Crystal, Theory, Remark, Activation barrier from the adsorbed reactant [eV]
"scission of a ring bond in cyclo[CH(O)CHCHCHCH]*, yielding CHCHCHCHCHO*, on Ru(0001)", r2SCAN+rVV10//rev-vdW-DF2, the same calculation in rev-vdW-DF2 missed its lab check, 0.62
OBO* → BO* + O* on Mo(321), optB88-vdW//rev-vdW-DF2, the same calculation in rev-vdW-DF2 missed its lab check, 0.84